Within r2SCAN, aluminum tantalate (C2/c, No. 15) (under 3 GPa) is found to have a theoretical minimum direct band gap of 3.833 eV.
Within PET-OMat-S (machine-learned potential), NaCaAsO4 (Pnma, No. 62) ((001) in-plane biaxial strain of +4.5%, no out-of-plane cell relaxation) is found to have a lowest Γ-point phonon frequency excluding acoustic modes (imaginary reported as negative) of 74.07 cm⁻¹.